Computed values

According to HISS, the neutral Te_Si defect in Mn3Si2Te6 (#163) (simulation box of 44 atoms) (remark: not the ground state) has a calculated HOMO-LUMO energy gap ΔE_HL of 0.043 eV, a total spin magnetic moment of the cell of 60 Bohr magnetons and a maximum atom-resolved spin moment of 4.738 Bohr magnetons. According to N12, LaAu2Ag2(101) surface (#139) (t_film = 11.5 Å) has a vacuum work function of 3.87 eV. At the MS0 level, Zr2TiN3 (#190) shows a ΔE_f of -1.45 eV per atom. According to r²SCAN, W2B2C (#44) has an electronic density of states near the Fermi level (within about 0.4 eV) of 0.371 states/eV per atom. According to PBEsol+D3, the neutral V_O defect (2-fold site) in Al3PO7 (#160) (simulation box of 33 atoms) has a calculated largest energy gap near the Fermi level of 4.623 eV and a calculated HOMO-LUMO energy gap ΔE_HL of 4.623 eV. According to PBEsol, the Si_Ga defect in Ba2Au6ZnGa (#166) (1 in every 4 substituted) has an electronic density of states near the Fermi level (within about 0.4 eV) of 0.412 states/eV per atom. According to r2SCAN+rVV10+SOC, a 2D sheet of InSbTe3 (#62) (number of layers: 3) has a VBM depth below vacuum of 5.03 eV. According to PBE0, hexagonal CrSi2 has a calculated largest energy gap near the Fermi level of 2.112 eV and a calculated HOMO-LUMO energy gap ΔE_HL of 2.112 eV. Measurements on it find a band gap of 0.35 eV (C40, single crystal).